{"formula": "Ti(CH3CH(CH3)O)3N adsorbed on N/Ti-terminated TiN(100)", "xc": "r²SCAN+rVV10//rev-vdW-DF2", "remark": "the same calculation in rev-vdW-DF2 missed its lab check", "formation energy (against Ti(s), CH4(g), H2O(g), NH3(g) and H2(g)) [eV]": 0.23}
{"formula": "P adatom on Ir(111)", "xc": "r²SCAN+rVV10//rev-vdW-DF2", "remark": "the same calculation in rev-vdW-DF2 missed its lab check", "formation energy (against PH3(g) and H2(g)) [eV]": -2.56}
{"formula": "SiBr₃/Mo(110) adsorption system", "xc": "rev-vdW-DF2", "remark": "this method missed its lab check; some starts fell apart, so it may be short-lived", "formation energy (against HBr(g), SiH4(g) and H2(g)) [eV]": -3.97}
{"formula": "substitutional Cl at the O site in amorphous InGaZnO₄ quenched at 3 K/ps", "case": "fourfold-coordinated O site, originally 1.88 Å from Ga, 2.02 and 2.10 Å from two Zn, 2.29 Å from In, Fermi level at the bottom of the conduction band, ½Cl₂ and ½O₂ as references", "xc": "DD-PBE0", "remark": "a learned potential made the glass; not checked against measurements; one site in one model; includes a lasting rearrangement of the glass", "formation energy (charge +1) [eV]": 2.06, "formation energy (charge -1) [eV]": 3.22}
{"formula": "SiClI adsorbed on the Si-terminated NiSi₂(111) surface", "xc": "RPBE//rev-vdW-DF2", "remark": "the same calculation in rev-vdW-DF2 missed its lab check; some starts fell apart, so it may be short-lived", "formation energy (against HCl(g), SiH4(g), HI(g) and H2(g)) [eV]": -1.29}
{"formula": "F_i defect in amorphous In-Ga-Zn oxide, cation ratio In:Ga:Zn = 10:1:1", "case": "site occupied as fluoride at defect charge -1, In cations 2.14, 2.52 and 2.54 Å from F, electron chemical potential at the CBM, ½F₂ reference state", "xc": "DD-PBE0", "remark": "a learned potential made the glass; not checked against measurements; one site in one model", "formation energy (charge -1) [eV]": -3.43}
{"formula": "CH3C(CH2)N adsorbed on Si-terminated hexagonal MoSi2(10-11)", "xc": "r²SCAN+rVV10//rev-vdW-DF2", "remark": "the same calculation in rev-vdW-DF2 missed its lab check", "formation energy (against CH4(g), NH3(g) and H2(g)) [eV]": 2.40}
{"formula": "O vacancy near the interface of HfO₂/SiO₂ on Si(110)", "case": "2.9 Å into the amorphous HfO2 from interface 2, the first interface of SiO2 with HfO2, at a site bonded to 4 Hf, Fermi level at the VBM of Si, against O2 molecules", "xc": "r²SCAN", "remark": "one site in one model; a nearby site is lower; a lower state of another sort isn't counted; not checked against measurements", "formation energy (charge +1) [eV]": 5.79, "formation energy (charge 0) [eV]": 6.63}
{"formula": "TaCl adsorbed on the Si-terminated TaSi₂(10-12) surface", "xc": "optB88-vdW//rev-vdW-DF2", "remark": "the same calculation in rev-vdW-DF2 missed its lab check", "formation energy (against Ta(s), HCl(g) and H2(g)) [eV]": -1.70}
{"formula": "Ni(CH3N(CH3)CH2C(CH3)O) adsorbed on Ni-terminated δ-Ni2Si(100) (axes b < a < c)", "xc": "rev-vdW-DF2", "remark": "this method missed its lab check", "formation energy (against Ni(s), CH4(g), H2O(g), NH3(g) and H2(g)) [eV]": 3.39}
{"formula": "O vacancy near the amorphous HfO₂/amorphous Al₂O₃ interface", "case": "z = 1.7 Å into a-HfO₂ (z = 0 at interface 2), bonding neighbors: 1 Al, 2 Hf, EF = 0 at the a-HfO₂ VBM, O₂ molecules as chemical potential reference", "xc": "r²SCAN", "remark": "one site in one model; includes a wider rearrangement of the stack; the carrier is trapped on other atoms nearby; not converged with the cell's size; not checked against measurements", "formation energy (charge +1) [eV]": 2.74}
{"formula": "CoCl adsorbate on the silicon-terminated (111) face of CoSi₂ already covered by 16.1 additional silicon atoms per square nanometer", "case": "slab cell with a surface area of 1.12 nm²", "xc": "rev-vdW-DF2", "remark": "this method missed its lab check on clean surfaces", "formation energy (against Co(s), HCl(g) and H2(g)) [eV]": -0.86, "change in adsorption energy from the clean surface (positive if weaker) [eV]": 0.31}
{"formula": "interstitial F in amorphous In-Ga-Zn oxide (In:Ga:Zn = 1:1:2)", "case": "at a site where it rests at charge -1 as a fluoride ion, with F bonded to Ga at 1.90 Å, In at 2.22 Å, Fermi level at the conduction band minimum, against ½F2", "xc": "HSE06 (relaxed in HSE06)", "remark": "a learned potential made the glass; not checked against measurements; one site in one model; includes a lasting rearrangement of the glass", "formation energy (charge -1) [eV]": -3.02}
{"formula": "OH on O-precovered Rh(111) (7.9 O/nm²)", "case": "slab cell with a surface area of 1.01 nm²", "xc": "optB88-vdW//rev-vdW-DF2", "remark": "the same calculation in rev-vdW-DF2 missed its lab check on clean surfaces; the layer rearranges into a higher form than its reference, and a lower one may exist; the search may have missed a lower arrangement of the layer", "formation energy (against H2O(g) and H2(g)) [eV]": 0.73, "change in adsorption energy from the clean surface (positive if weaker) [eV]": 0.78}
{"formula": "F on O's site in amorphous In-Ga oxide (In:Ga = 1:2)", "case": "at an O site originally bonded to Ga at 1.93 Å, Ga at 1.95 Å, Ga at 1.97 Å, In at 2.15 Å, Fermi level at the conduction band minimum, against ½F2 and ½O2", "xc": "HISS", "remark": "a learned potential made the glass; not checked against measurements; one site in one model; may include the glass's own relaxation", "formation energy (charge +1) [eV]": -0.32}
{"formula": "near-interface hydrogen interstitial in Al₂O₃/4H-SiC(0001)", "case": "5.2 Å into the 4H-SiC from interface 1, the Si face, (0001), of 4H-SiC against Al2O3, bonded to 1 C + 1 Si at charge +1, bonded to 4 Si at charge -1, Fermi level at the VBM of 4H-SiC, against H2 molecules", "xc": "r²SCAN", "remark": "one site in one model; not checked against measurements", "formation energy (charge +1) [eV]": 1.03, "formation energy (charge 0) [eV]": 3.03, "formation energy (charge -1) [eV]": 3.79}
{"formula": "interstitial O in amorphous Ga2O3", "case": "at a site where it rests at charge 0 as a peroxide ion, with O bonded to Ga at 1.92 Å, Ga at 2.08 Å, and O bonded to Ga at 1.89 Å, Ga at 2.10 Å, Fermi level at the conduction band minimum, against ½O2", "xc": "r²SCAN", "remark": "a learned potential made the glass; not checked against measurements, and a related check on crystals missed; one site in one model", "formation energy (charge 0) [eV]": 1.18}
{"formula": "interstitial H₂ molecule in amorphous In-Ga-Zn oxide (In:Ga:Zn = 1:1:4)", "case": "EF at the conduction band minimum, H₂ gas reservoir, average for sites adjoining voids", "xc": "r²SCAN", "remark": "a learned potential made the glass; not checked against measurements", "formation energy (charge 0, where H2 stays whole) [eV]": 0.11}
{"formula": "molecular N₂ at an interstitial site in a-In-Ga-O (In:Ga atomic ratio 1:5)", "case": "void-adjacent site where it sits as molecular N₂ in charge state 0, neither N bonded to a metal, EF at the CBM, relative to N₂ gas", "xc": "HSE06", "remark": "a learned potential made the glass; not checked against measurements; without dispersion; one site in one model", "formation energy (charge 0) [eV]": 1.54}
{"formula": "cyclo[CCH(O)CH2CH2CCHCH2CH2] adsorbed on Ru(0001)", "xc": "r²SCAN+rVV10//rev-vdW-DF2", "remark": "the same calculation in rev-vdW-DF2 missed its lab check", "formation energy (against H2O(g), CH4(g) and H2(g)) [eV]": 7.55}
{"formula": "Ta(NH)F₂_ad on N-term. ε-TaN(10-11)", "xc": "RPBE//rev-vdW-DF2", "remark": "the same calculation in rev-vdW-DF2 missed its lab check", "formation energy (against Ta(s), HF(g), NH3(g) and H2(g)) [eV]": -4.48}
{"formula": "substitutional N on the O site in amorphous In-Zn-O (In:Zn = 2:1)", "case": "former O site (originally 3 × In at 2.09/2.22/2.25 Å, 1 × Zn at 2.47 Å), EF at CB edge, vs. 1/2 N₂ and 1/2 O₂", "xc": "HSE06", "remark": "a learned potential made the glass; not checked against measurements, and a related check on crystals missed; one site in one model; includes a lasting rearrangement of the glass", "formation energy (charge -1) [eV]": 3.75}
{"formula": "SiClN(C(CH₃)(NCH(CH₃)₂))(CH(CH₃)₂)* on Ni/Si-terminated NiSi(111)", "xc": "rev-vdW-DF2", "remark": "this method missed its lab check; the surface itself rearranges", "formation energy (against CH4(g), NH3(g), SiH4(g), HCl(g) and H2(g)) [eV]": 3.44}
{"formula": "CHCHCHCHCH/Co(0001) adsorption system", "xc": "rev-vdW-DF2", "remark": "this method missed its lab check", "formation energy (against CH4(g) and H2(g)) [eV]": 4.51}
{"formula": "atomic Si adsorbate/NiAl(110) (mixed Al/Ni termination)", "xc": "rev-vdW-DF2", "remark": "this method missed its lab check", "formation energy (against SiH4(g) and H2(g)) [eV]": 0.02}
{"formula": "a-Ga-Zn-O (Ga:Zn = 1:5) containing an F_i defect", "case": "site occupied as fluoride at defect charge -1, Zn cations 2.00, 2.14 and 2.37 Å from F, electron chemical potential at the CBM, ½F₂ reference state", "xc": "HSE06 (relaxed in HSE06)", "remark": "a learned potential made the glass; not checked against measurements; one site in one model", "formation energy (charge -1) [eV]": -3.18}
{"formula": "CHNH₂* on Si-terminated PtSi(011) (setting with b < a < c)", "xc": "rev-vdW-DF2", "remark": "this method missed its lab check", "formation energy (against CH4(g), NH3(g) and H2(g)) [eV]": 0.97}
{"formula": "CH₃CH₂CH₂C/Pt(111) adsorption system", "xc": "rev-vdW-DF2", "remark": "this method missed its lab check", "formation energy (against CH4(g) and H2(g)) [eV]": 1.89}
{"formula": "W(CH3)3(CH) adsorbed on W(110)", "xc": "optB88-vdW//rev-vdW-DF2", "remark": "the same calculation in rev-vdW-DF2 missed its lab check", "formation energy (against W(s), CH4(g) and H2(g)) [eV]": 1.79}
{"formula": "Mo(C₆H₆)* on the Mo/N-terminated β-Mo₂N(001) surface", "xc": "RPBE//rev-vdW-DF2", "remark": "the same calculation in rev-vdW-DF2 missed its lab check", "formation energy (against Mo(s), CH4(g) and H2(g)) [eV]": 7.83}
{"formula": "CH₂ adsorbed on the (100) face of CoSi terminated by both cobalt and silicon and already bearing 15.4 silicon adatoms per square nanometer", "case": "slab cell with a surface area of 1.17 nm²", "xc": "optB88-vdW//rev-vdW-DF2", "remark": "the same calculation in rev-vdW-DF2 missed its lab check on clean surfaces", "formation energy (against CH4(g) and H2(g)) [eV]": 0.10, "change in adsorption energy from the clean surface (positive if weaker) [eV]": -0.73}
{"formula": "N on O's site in amorphous In-Ga-Zn oxide (In:Ga:Zn = 3:1:2)", "case": "at an O site originally bonded to Zn at 1.94 Å, Ga at 1.95 Å, Zn at 2.06 Å, In at 2.24 Å, Fermi level at the conduction band minimum, against ½N2 and ½O2", "xc": "HSE06 (relaxed in HSE06)", "remark": "a learned potential made the glass; not checked against measurements, and a related check on crystals missed; one site in one model; may include the glass's own relaxation", "formation energy (charge +1) [eV]": 4.91, "formation energy (charge 0) [eV]": 4.66, "formation energy (charge -1) [eV]": 3.41}